{"compound": "Ir(111) with 3.9 F per nm² on its terrace", "system": "etch step *IrF3 + *F → IrF4(g) (the Ir is an adatom, and takes F from the terrace), 1.02 nm² cell", "method": "transition-state theory on RPBE//r2SCAN+rVV10", "remark": "not checked against measurements; a higher saddle may lie on the way; a structure isn't fully relaxed; the products lie above the transition state", "log10 of the rate constant for crossing the barrier (in s⁻¹) at 25 °C": -1.7, "log10 of the rate constant for crossing the barrier (in s⁻¹) at 250 °C": 4.4, "log10 of the rate constant for crossing the barrier (in s⁻¹) at 600 °C": 7.6}
{"compound": "(2×1) phase of Cl-covered Ge(001)", "system": "reaction Si (second layer) + Ge (top layer) → Si (top layer) + Ge (second layer) (direct exchange between the top two layers; the two bonded atoms swap places directly, with no adatom or vacancy to help), 2.56 nm² surface cell", "method": "transition-state theory on rev-vdW-DF2//r2SCAN+rVV10", "remark": "not checked against measurements", "log10 of the rate constant in s⁻¹ at 300 °C": -4.4, "log10 of the rate constant in s⁻¹ at 400 °C": -1.7, "log10 of the rate constant in s⁻¹ at 500 °C": 0.3}
{"compound": "a-InGaZnO4 with 6.9 OH/nm²", "system": "reaction O-H* + SiH3(NiPr2) → O-SiH3* + HNiPr2 (first ligand exchange), 1.16 nm² surface cell", "method": "transition-state theory on ωB97M-V//r2SCAN+rVV10", "remark": "r2SCAN+rVV10 missed its lab check on barriers; a higher saddle may lie on the way; one patch of a glass that a learned potential made", "log10 k_ads→TS (k in s⁻¹) at 100 °C": 4.0, "log10 k_ads→TS (k in s⁻¹) at 200 °C": 5.8, "log10 k_ads→TS (k in s⁻¹) at 300 °C": 6.9, "log10 k_ads→TS (k in s⁻¹) at 400 °C": 7.7}
{"compound": "Cu(111) with a terrace Br coverage of 1.1 nm⁻²", "system": "etch step *Cu + *Br → CuBr(g) (the Cu is an adatom, and takes Br from the terrace), 0.88 nm² surface cell", "method": "transition-state theory on r2SCAN+rVV10", "remark": "not checked against measurements; the products lie above the transition state", "log10 of the rate constant for crossing the barrier (in s⁻¹) at 25 °C": 10.5, "log10 of the rate constant for crossing the barrier (in s⁻¹) at 250 °C": 11.3, "log10 of the rate constant for crossing the barrier (in s⁻¹) at 600 °C": 11.7}
{"compound": "otherwise clean Si(001)-2×1, with one C atom just under the site", "system": "reaction SiH3* → SiH2* + H* (decomposition of an adsorbed fragment; the group's H moves to a surface Si atom that is three or more bonds from its site, and its Si atom bonds to a surface Si atom that is two bonds from its site) at the two atoms of one dimer (Si-SiH3 and Si-H), 2.36 nm² cell", "method": "transition-state theory on HSE06-D3(BJ)//r2SCAN+rVV10", "remark": "r2SCAN+rVV10 missed its lab check on barriers; a state with two lone dangling bonds may have a lower, spin-polarized form; the path was followed in a higher electronic state", "log10 of the rate constant in s⁻¹ at 400 °C": 4.8, "log10 of the rate constant in s⁻¹ at 600 °C": 6.4, "log10 of the rate constant in s⁻¹ at 800 °C": 7.4, "log10 of the rate constant in s⁻¹ at 1000 °C": 8.2}
{"compound": "clean Si(001)-2×1", "system": "reaction P (second layer) + Si (top layer) → P (top layer) + Si (second layer) (direct exchange between the top two layers; the two bonded atoms swap places directly, with no adatom or vacancy to help), 2.36 nm² cell", "method": "transition-state theory on r2SCAN+rVV10", "remark": "not checked against measurements; a bare dimer is flat rather than buckled in some state; its electronic state is in doubt", "log10 of the rate constant in s⁻¹ at 400 °C": 2.7, "log10 of the rate constant in s⁻¹ at 600 °C": 5.2, "log10 of the rate constant in s⁻¹ at 800 °C": 6.7, "log10 of the rate constant in s⁻¹ at 1000 °C": 7.7}
{"compound": "alpha-cristobalite SiO2 (101) surface, single silanol coverage 4.9 /nm²", "system": "reaction O-Si(nPr)Cl2* + H2O + H2O → O-Si(nPr)Cl(OH)* + HCl + H2O (co-reactant's ligand exchange; following O-H* + Si(nPr)Cl3 → O-Si(nPr)Cl2* + HCl; the grafted Si is bonded to one O of the surface), 1.63 nm² surface cell", "method": "transition-state theory on RPBE//r2SCAN+rVV10", "remark": "r2SCAN+rVV10 missed its lab check on barriers; a higher saddle may lie on the way; a lower path may exist", "log10 k_ads→TS (k in s⁻¹) at 100 °C": 0.9, "log10 k_ads→TS (k in s⁻¹) at 200 °C": 3.6, "log10 k_ads→TS (k in s⁻¹) at 300 °C": 5.4, "log10 k_ads→TS (k in s⁻¹) at 400 °C": 6.6}
{"compound": "otherwise clean Si0.75Ge0.25(001)-2×1, strained to the lattice of Si (−1.0%)", "system": "reaction H* + H* → H2(g) (recombinative desorption) at the two atoms of one dimer (Si-H and Ge-H), 2.36 nm² cell", "method": "transition-state theory on RPBE//r2SCAN+rVV10", "remark": "r2SCAN+rVV10 missed its lab check on barriers; a higher saddle may lie on the way; one random arrangement of the alloy; other bonds change too; the surface rearranged as it relaxed", "log10 of the rate constant in s⁻¹ at 400 °C": 0.5, "log10 of the rate constant in s⁻¹ at 600 °C": 3.5, "log10 of the rate constant in s⁻¹ at 800 °C": 5.4, "log10 of the rate constant in s⁻¹ at 1000 °C": 6.7}